{"compound": "amorphous In-Ga-Zn-O (In:Ga:Zn = 1:3:6)", "system": "O atom (bonded to 2 Ga and 2 Zn; 3.52 Å from the defect) at interstitial H (charge -1; as a hydroxyl; nearest metals Zn at 2.5 Å, Zn at 2.6 Å, Zn at 2.7 Å, Ga at 2.8 Å and Ga at 2.8 Å)", "method": "r²SCAN", "remark": "such values missed their lab check; a learned potential made the glass; metals trap two of the electrons, and in HSE06 such forms are almost never as stable as charge +1", "C_Q(¹⁷O) [MHz]": 2.85, "asymmetry ηQ of the quadrupole coupling tensor": 0.08}
{"compound": "amorphous In-Ga-Zn-O (In:Ga:Zn = 2:1:1)", "system": "O atom (bonded to 1 In and 3 Zn; 3.91 Å from the defect) at interstitial H (charge +1; as a hydroxyl; nearest metals Zn at 2.5 Å, Ga at 2.5 Å, In at 2.6 Å, Ga at 2.7 Å and In at 2.8 Å)", "method": "LAK on r2SCAN geometries", "remark": "such values missed their lab check; a learned potential made the glass; the sign means little, as η is near 1", "C_Q(¹⁷O) [MHz]": 2.52}